CdSnO3 [R32] was studied in PBEsol, where its lattice constant a equals 5.581 Å and its unit-cell edge length c equals 14.41 Å.

Within PBE+D3(BJ), ZrSnS4 [P2/m] is found to have a lattice constant a of 5.713 Å, a b of 3.639 Å, a unit-cell edge length c of 6.400 Å, a density ρ of 4.223 g/cc, a mean nearest-neighbour distance of 2.555 Å and an angle β between the conventional lattice vectors a and c of 91.98 degrees.

Within PBEsol, Pb substituting for Pt in L12 Fe3Pt [Pm-3m] (12.5% Pb) is found to have a lattice constant a of 3.703 Å, an average bond length at the dopant site (12 nearest neighbors) of 2.673 Å and a change in cell volume per atom of 1.250 %.

Within PBE+D3(BJ), MoReS4 [Pm] is found to have a lattice constant a of 5.456 Å, a b of 3.111 Å, a unit-cell edge length c of 6.266 Å, a density ρ of 6.693 g/cc, a mean nearest-neighbour distance of 2.385 Å and an angle β between the conventional lattice vectors a and c of 106.8 degrees.

Within LDA, LaMn2Ge [R-3m] is found to have a lattice constant a of 4.091 Å, a unit-cell edge length c of 15.06 Å, a density ρ of 7.334 g/cc, a mean nearest-neighbour distance of 2.436 Å and a mean separation ⟨d⟩ between manganese and its 7 closest neighbors of 2.411 Å.

Substitutional antimony on the silicon site (SbSi) (site 3 of 5) in Sn2Ge5Si5 [Pm] (sublattice concentration 1/10) was studied in PBEsol, where its lattice constant a equals 7.091 Å, its b equals 4.081 Å, its unit-cell edge length c equals 10.00 Å, its average bond length at the dopant site (4 nearest neighbors) equals 2.720 Å and its change in cell volume per atom equals 2.724 %.

bcc In was studied in r²SCAN, where its lattice constant a equals 3.765 Å.

Within PBEsol, substitutional zirconium on the gadolinium site (ZrGd) in zinc blende GdO (sublattice concentration 1/16) is found to have a lattice constant a of 5.292 Å, an average bond length at the dopant site (4 nearest neighbors) of 2.070 Å and a change in cell volume per atom of -1.184 %.

Within PBEsol, Ru3Ga4 [C2/m] is found to have a lattice constant a of 11.64 Å, a b of 4.067 Å, a unit-cell edge length c of 5.098 Å, a density ρ of 8.540 g/cc, a mean nearest-neighbour distance of 2.514 Å and an angle β between the conventional lattice vectors a and c of 110.3 degrees.

Within r²SCAN, Ge4Si3C [R3m] is found to have a lattice constant a of 3.758 Å, a unit-cell edge length c of 37.16 Å, a density ρ of 4.239 g/cc, a mean nearest-neighbour distance of 2.246 Å and a minimum distance between any two atoms of 2.004 Å.

VPtS4 [P-3m1] was studied in r2SCAN+rVV10, where its lattice constant a equals 3.435 Å and its unit-cell edge length c equals 10.84 Å.

Within LDA, ordered Ge1.5Si1.5N4 [Pm] is found to have a lattice constant a of 7.770 Å, a b of 2.978 Å and a unit-cell edge length c of 7.802 Å.